PBEsol on r2SCAN+rVV10 geometries run on a shorted capacitor of tetragonal (P4mm) PbZr0.5Ti0.5O3 (001) between Pd(001) electrodes, 16 cation planes thick, ending in (Zr,Ti)O2 below and PbO above, ordered alloy, fcc Pd strained to fit the film, single domain, at the bottom electrode (remark: the same calculation in r2SCAN+rVV10 missed its lab check; sensitive to the k-mesh; sensitive to spin; an interface reacted; includes any change in the interface's bonding) finished: change in the interfacial barrier EC − EF on ferroelectric switching (P away from minus toward the electrode) = 1.15 eV
RPBE on r2SCAN+rVV10 geometries run on shorted metal-ferroelectric-metal structure of Pca2_1 Hf0.5Zr0.5O2(001) with Mo(110) as top and bottom electrodes, 8 cation planes thick, ordered alloy, bcc Mo strained to fit the film, abrupt single-domain model, polarization counted from cubic fluorite, with W in place of all the outermost cations and 1 O added for each outermost cation at its top interface, at the bottom electrode (remark: the same calculation in r2SCAN+rVV10 missed its lab check; includes any change in the interface's bonding) finished: change in the interfacial barrier EC − EF on ferroelectric switching (P away from minus toward the electrode) = 0.14 eV
RPBE on r2SCAN+rVV10 geometries run on short-circuited IrO2(100)/Hf0.5Zr0.5O2(001)/IrO2(100) capacitor with a polar Pca2_1 film and O-terminated electrodes, 8 cation planes thick, ordered alloy, rutile IrO2 strained to fit the film, abrupt single-domain model, polarization counted from cubic fluorite, with 1/2 N added for each outermost cation at its top interface, at the bottom electrode (remark: the same calculation in r2SCAN+rVV10 missed its lab check; an electrode reconstructed; includes any change in the interface's bonding) finished: change in the interfacial barrier EC − EF on ferroelectric switching (P away from minus toward the electrode) = 1.80 eV
RPBE on r2SCAN+rVV10 geometries run on shorted metal-ferroelectric-metal structure of Pca2_1 Hf0.5Zr0.5O2(001) with W(110) as top and bottom electrodes, 8 cation planes thick, ordered alloy, bcc W strained to fit the film, abrupt single-domain model, polarization counted from cubic fluorite, with Ti in place of the metal of the electrode's first plane at its top interface, at the bottom electrode (remark: the same calculation in r2SCAN+rVV10 missed its lab check; a band edge is near the Fermi level in r2SCAN+rVV10, so carriers may spill into the film; electrons in the film probably pin an interface's barrier; includes any change in the interface's bonding) finished: change in the interfacial barrier EC − EF on ferroelectric switching (P away from minus toward the electrode) = -0.64 eV
PBEsol on r2SCAN+rVV10 geometries run on short-circuited NiSi2(001)/HfO2(001)/NiSi2(001) capacitor with a ferroelectric Pca2_1 film and Si-terminated electrodes, 8 cation planes in the film, lattice mismatch taken up by straining the CaF2-type NiSi2, sharp-interface monodomain model, polarization relative to the cubic fluorite parent (remark: the same calculation in r2SCAN+rVV10 missed its lab check; the electrode is strained by up to 6.7%; an electrode reconstructed; includes any change in the interface's bonding) finished: change in the interfacial barrier EC − EF on ferroelectric switching (P away from minus toward the electrode) = 0.09 eV
PBEsol on r2SCAN+rVV10 geometries run on short-circuited HfN(111)/ZrO2(001)/HfN(111) capacitor with a polar Pca2_1 film and N-terminated electrodes, tFE = 8 cation layers, B1-HfN strained to the FE lattice, abrupt monodomain model, P vs. cubic fluorite (remark: the same calculation in r2SCAN+rVV10 missed its lab check; an electrode reconstructed; includes any change in the interface's bonding) finished: change in the interfacial barrier EC − EF on ferroelectric switching (P away from minus toward the electrode) = -0.15 eV
RPBE on r2SCAN+rVV10 geometries run on shorted metal-ferroelectric-metal structure of Pca2_1 HfO2(111) with Ru(0001) as top and bottom electrodes, 6 cation planes thick, hcp Ru strained to fit the film, abrupt single-domain model, polarization counted from cubic fluorite, with 1/2 O removed for each outermost cation at its top interface, at the top electrode (remark: the same calculation in r2SCAN+rVV10 missed its lab check; includes any change in the interface's bonding) finished: change in the interfacial barrier EC − EF on ferroelectric switching (P away from minus toward the electrode) = 0.08 eV
TASK on r2SCAN+rVV10 geometries run on shorted metal-ferroelectric-metal structure of Pca2_1 ZrO2(001) with W(110) as top and bottom electrodes, 8 cation planes thick, bcc W strained to fit the film, abrupt single-domain model, polarization counted from cubic fluorite, with 1/2 O removed for each outermost cation at its top interface, at the bottom electrode (remark: the same calculation in r2SCAN+rVV10 missed its lab check; includes any change in the interface's bonding) finished: change in the interfacial barrier EC − EF on ferroelectric switching (P away from minus toward the electrode) = -0.41 eV
PBEsol with a finer k-mesh on r2SCAN+rVV10 geometries run on Rh(111)/Pca2_1-Hf0.5Zr0.5O2(111)/Rh(111) junction in short circuit, 6 cation planes thick, ordered alloy, fcc Rh strained to fit the film, abrupt single-domain model, polarization counted from cubic fluorite, with 1/2 O removed and 1/2 F added for each outermost cation at its top interface, at the top electrode (remark: the same calculation in r2SCAN+rVV10 missed its lab check; includes any change in the interface's bonding) finished: change in the interfacial barrier EC − EF on ferroelectric switching (P away from minus toward the electrode) = -0.22 eV
TASK on r2SCAN+rVV10 geometries run on shorted metal-ferroelectric-metal structure of Pca2_1 ZrO2(001) with Re(0001) as top and bottom electrodes, abrupt-interface single-domain slab with 8 cation planes, film lattice imposed in plane on hcp Re, zero of polarization at cubic fluorite (remark: the same calculation in r2SCAN+rVV10 missed its lab check; the electrode is strained by up to 6.0%; includes any change in the interface's bonding) finished: change in the interfacial barrier EC − EF on ferroelectric switching (P away from minus toward the electrode) = -0.99 eV
LDA on r2SCAN+rVV10 geometries run on a shorted capacitor of wurtzite ZnO (0001) between Ni(111) electrodes, 8 cation planes thick, fcc Ni strained to fit the film, abrupt single-domain model (remark: the same calculation in r2SCAN+rVV10 missed its lab check; a band edge is near the Fermi level in r2SCAN+rVV10, so carriers may spill into the film; includes any change in the interface's bonding) finished: change in the interfacial barrier EC − EF on ferroelectric switching (P away from minus toward the electrode) = -0.65 eV
PBEsol with a finer k-mesh on r2SCAN+rVV10 geometries run on short-circuited CoSi2(111)/Zn0.67Mg0.33O(0001)/CoSi2(111) capacitor with a wurtzite film and Si-terminated electrodes, 8 cation planes thick, ordered alloy with zigzag chains of the rarer cation, fluorite-type CoSi2 strained to fit the film, single domain (remark: the same calculation in r2SCAN+rVV10 missed its lab check; an electrode reconstructed; an interface reacted; a band edge is near the Fermi level in r2SCAN+rVV10, so carriers may spill into the film; includes any change in the interface's bonding) finished: change in the interfacial barrier EC − EF on ferroelectric switching (P away from minus toward the electrode) = -0.31 eV
RPBE on r2SCAN+rVV10 geometries run on short-circuited CoSi2(001)/HfO2(001)/CoSi2(001) capacitor with a ferroelectric Pca2_1 film and Co-terminated electrodes, 8 cation planes in the film, lattice mismatch taken up by straining the CaF2-type CoSi2, sharp-interface monodomain model, polarization relative to the cubic fluorite parent (remark: the same calculation in r2SCAN+rVV10 missed its lab check; the electrode is strained by up to 5.6%; includes any change in the interface's bonding) finished: change in the interfacial barrier EC − EF on ferroelectric switching (P away from minus toward the electrode) = -1.55 eV
RPBE on r2SCAN+rVV10 geometries run on short-circuited capacitor of tetragonal P4mm PbZr0.5Ti0.5O3(001) with TiC(001) electrodes, 17 cation planes thick, ending in PbO, ordered alloy, rock-salt TiC strained to fit the film, abrupt single-domain model (remark: the same calculation in r2SCAN+rVV10 missed its lab check; the electrode is strained by up to 7.7%; a band edge is near the Fermi level in r2SCAN+rVV10, so carriers may spill into the film; includes any change in the interface's bonding) finished: change in the interfacial barrier EC − EF on ferroelectric switching (P away from minus toward the electrode) = 1.37 eV
PBEsol on r2SCAN+rVV10 geometries run on short-circuited TiN(111)/Hf0.5Zr0.5O2(001)/TiN(111) capacitor with a polar Pca2_1 film and Ti-terminated electrodes, 8 cation planes thick, ordered alloy, rock-salt TiN strained to fit the film, single domain, polarization counted from cubic fluorite, with Sn in place of all the outermost cations at its top interface, at the top electrode (remark: the same calculation in r2SCAN+rVV10 missed its lab check; an interface reacted; includes any change in the interface's bonding) finished: change in the interfacial barrier EC − EF on ferroelectric switching (P away from minus toward the electrode) = 0.74 eV
RPBE on r2SCAN+rVV10 geometries run on a shorted capacitor of polar (Pca21) Hf0.5Zr0.5O2 (001) between Si-ended MoSi2(001) electrodes, 8 cation planes thick, ordered alloy, tetragonal MoSi2 strained to fit the film, abrupt single-domain model, polarization counted from cubic fluorite (remark: the same calculation in r2SCAN+rVV10 missed its lab check; includes any change in the interface's bonding) finished: change in the interfacial barrier EC − EF on ferroelectric switching (P away from minus toward the electrode) = -0.94 eV
r2SCAN+rVV10 run on ferroelectric orthorhombic (Pca2_1) HfO2(001) sandwiched between RhAl(110) electrodes under short-circuit conditions, 8 cation layers thick, CsCl-type RhAl strained to match the film, abrupt interfaces, single domain, polarization referenced to cubic fluorite (remark: this method missed its lab check; includes any change in the interface's bonding) finished: change in the interfacial barrier EC − EF on ferroelectric switching (P away from minus toward the electrode) = -0.65 eV, λ_eff of the electrode/film interface = -0.047 Å
r2SCAN+rVV10 run on a shorted capacitor of tetragonal (P4mm) KNbO3 (001) between Ru-ended RuAl(001) electrodes, 16 cation planes thick, ending in NbO2 below and KO above, CsCl-type RuAl strained to fit the film, abrupt single-domain model, at the top electrode (remark: this method missed its lab check; the electrode is strained by up to 5.8%; sensitive to the k-mesh; carriers spilled into the film in r2SCAN+rVV10, so barriers and fields reflect a pinned band edge, not the interface; includes any change in the interface's bonding) finished: change in the interfacial barrier EC − EF on ferroelectric switching (P away from minus toward the electrode) = 0.41 eV, λ_eff of the electrode/film interface = 0.064 Å
PBEsol with a finer k-mesh on r2SCAN+rVV10 geometries run on wurtzite Al0.86Sc0.14N(0001) film sandwiched between two Al(111) electrodes under short-circuit boundary conditions, 8 cation layers, ordered zigzag chains of the minority cation, mismatch taken up by straining the fcc Al, abrupt interfaces, no domain walls (remark: the same calculation in r2SCAN+rVV10 missed its lab check; an electrode reconstructed; includes any change in the interface's bonding) finished: change in the interfacial barrier EC − EF on ferroelectric switching (P away from minus toward the electrode) = -0.22 eV
RPBE on r2SCAN+rVV10 geometries run on a shorted capacitor of wurtzite Al0.67Sc0.33N (0001) between Pt(111) electrodes, 8 cation planes thick, ordered alloy with zigzag chains of the rarer cation, fcc Pt strained to fit the film, abrupt single-domain model, with Al in place of the metal of the electrode's first plane at its top interface, at the top electrode (remark: the same calculation in r2SCAN+rVV10 missed its lab check; an electrode reconstructed; includes any change in the interface's bonding) finished: change in the interfacial barrier EC − EF on ferroelectric switching (P away from minus toward the electrode) = 0.70 eV
RPBE on r2SCAN+rVV10 geometries run on Pt(111)/Pca2_1-Hf0.5Zr0.5O2(111)/Pt(111) junction in short circuit, 6 cation planes thick, ordered alloy, fcc Pt strained to fit the film, abrupt single-domain model, polarization counted from cubic fluorite, with 1 O removed for each outermost cation at its top interface, at the top electrode (remark: the same calculation in r2SCAN+rVV10 missed its lab check; an electrode reconstructed; includes any change in the interface's bonding) finished: change in the interfacial barrier EC − EF on ferroelectric switching (P away from minus toward the electrode) = 0.38 eV
PBEsol on r2SCAN+rVV10 geometries run on Ru(0001)/w-Al0.86B0.14N(0001)/Ru(0001) junction in short circuit, single-domain film 8 cation planes thick, less abundant cation ordered in zigzag chains, hexagonal close-packed ruthenium strained to match the film (remark: the same calculation in r2SCAN+rVV10 missed its lab check; an interface reacted; includes any change in the interface's bonding) finished: change in the interfacial barrier EC − EF on ferroelectric switching (P away from minus toward the electrode) = -0.63 eV
RPBE on r2SCAN+rVV10 geometries run on Ir(111)/Pca2_1-Hf0.5Zr0.5O2(111)/Ir(111) junction in short circuit, 6 cation planes thick, ordered alloy, fcc Ir strained to fit the film, abrupt single-domain model, polarization counted from cubic fluorite, with 1/2 F added for each outermost cation at its top interface, at the bottom electrode (remark: the same calculation in r2SCAN+rVV10 missed its lab check; includes any change in the interface's bonding) finished: change in the interfacial barrier EC − EF on ferroelectric switching (P away from minus toward the electrode) = -0.12 eV
r2SCAN+rVV10 run on short-circuited SrRuO3/PbTiO3/SrRuO3 (001) capacitor with a tetragonal P4mm film and RuO2-terminated electrodes, 17 cation planes thick, ending in PbO, cubic perovskite SrRuO3 strained to fit the film, abrupt single-domain model, with Ca in place of all the outermost cations at its top interface, at the bottom electrode (remark: this method missed its lab check; sensitive to spin; a band edge is near the Fermi level in r2SCAN+rVV10, so carriers may spill into the film; includes any change in the interface's bonding) finished: change in the interfacial barrier EC − EF on ferroelectric switching (P away from minus toward the electrode) = 1.18 eV, λ_eff of the electrode/film interface = 0.086 Å
spin-polarized r2SCAN+rVV10 on geometries relaxed without spin run on a shorted capacitor of tetragonal (P4mm) PbTiO3 (001) between Co-ended CoAl(001) electrodes, 16 cation planes thick, ending in TiO2 below and PbO above, CsCl-type CoAl strained to fit the film, abrupt single-domain model, at the bottom electrode (remark: the same calculation in r2SCAN+rVV10 missed its lab check; carriers spilled into the film in r2SCAN+rVV10, so barriers and fields reflect a pinned band edge, not the interface; sensitive to spin; includes any change in the interface's bonding) finished: change in the interfacial barrier EC − EF on ferroelectric switching (P away from minus toward the electrode) = 1.12 eV
PBEsol with a finer k-mesh on r2SCAN+rVV10 geometries run on wurtzite Al0.67Sc0.33N(0001) film sandwiched between two Mo(110) electrodes under short-circuit boundary conditions, 8 cation planes thick, ordered alloy with zigzag chains of the rarer cation, at +1% biaxial strain, bcc Mo strained to fit the film, abrupt single-domain model (remark: the same calculation in r2SCAN+rVV10 missed its lab check; includes any change in the interface's bonding) finished: change in the interfacial barrier EC − EF on ferroelectric switching (P away from minus toward the electrode) = -0.28 eV
RPBE on r2SCAN+rVV10 geometries run on short-circuited TiC(111)/Zn0.67Mg0.33O(0001)/TiC(111) capacitor with a wurtzite film and C-terminated electrodes, 8 cation layers thick, ordered alloy with zigzag minority-cation chains, rock-salt TiC strained to match the film, single domain (remark: the same calculation in r2SCAN+rVV10 missed its lab check; the electrode is strained by up to 6.1%; an electrode reconstructed; an interface reacted; a band edge may be pinned at the Fermi level; includes any change in the interface's bonding) finished: change in the interfacial barrier EC − EF on ferroelectric switching (P away from minus toward the electrode) = 1.15 eV
r2SCAN+rVV10 run on short-circuited TaN(111)/Hf0.5Zr0.5O2(001)/TaN(111) capacitor with a polar Pca2_1 film and Ta-terminated electrodes, 8 cation planes thick, ordered alloy, rock-salt TaN strained to fit the film, abrupt single-domain model, polarization counted from cubic fluorite, with 1/2 F added for each outermost cation at its top interface, at the bottom electrode (remark: this method missed its lab check; an electrode reconstructed; includes any change in the interface's bonding) finished: change in the interfacial barrier EC − EF on ferroelectric switching (P away from minus toward the electrode) = -0.78 eV, λ_eff of the electrode/film interface = -0.062 Å
PBEsol with a finer k-mesh on r2SCAN+rVV10 geometries run on shorted metal-ferroelectric-metal structure of Pca2_1 Hf0.5Zr0.5O2(001) with Ni(111) as top and bottom electrodes, 8-cation-layer film, cation-ordered, fcc Ni electrodes strained to the film's lattice, monodomain, sharp interfaces, polarization referenced to the cubic fluorite phase (remark: the same calculation in r2SCAN+rVV10 missed its lab check; includes any change in the interface's bonding) finished: change in the interfacial barrier EC − EF on ferroelectric switching (P away from minus toward the electrode) = -0.67 eV
PBEsol on r2SCAN+rVV10 geometries run on shorted capacitor of wurtzite AlN (0001) on Pt(111) and under Ti-ended TiN(111), 8 cation planes thick, fcc Pt and rock-salt TiN strained to fit the film, abrupt single-domain model, at the bottom electrode (remark: the same calculation in r2SCAN+rVV10 missed its lab check; an electrode reconstructed; includes any change in the interface's bonding) finished: change in the interfacial barrier EC − EF on ferroelectric switching (P away from minus toward the electrode) = -0.03 eV
spin-polarized r2SCAN+rVV10 on geometries relaxed without spin run on HfO2(001) thin-film capacitor (polar Pca21 phase, NiO2-terminated LaNiO3(001) electrodes, short-circuited), film of 8 cation planes, cubic perovskite LaNiO3 strained to match the film, sharp interfaces with a single domain, polarization referenced to cubic fluorite (remark: the same calculation in r2SCAN+rVV10 missed its lab check; the electrode is strained by up to 6.6%; an electrode reconstructed; sensitive to spin; a band edge is near the Fermi level in r2SCAN+rVV10, so carriers may spill into the film; includes any change in the interface's bonding) finished: change in the interfacial barrier EC − EF on ferroelectric switching (P away from minus toward the electrode) = 0.11 eV
PBEsol with a finer k-mesh on r2SCAN+rVV10 geometries run on a shorted capacitor of wurtzite Ga0.67Sc0.33N (0001) between Ti-ended TiC(111) electrodes, 8 cation planes thick, ordered alloy with zigzag chains of the rarer cation, rock-salt TiC strained to fit the film, single domain (remark: the same calculation in r2SCAN+rVV10 missed its lab check; the electrode is strained by up to 6.3%; an interface reacted; rough, as the potential in the film isn't linear; includes any change in the interface's bonding) finished: change in the interfacial barrier EC − EF on ferroelectric switching (P away from minus toward the electrode) = 0.41 eV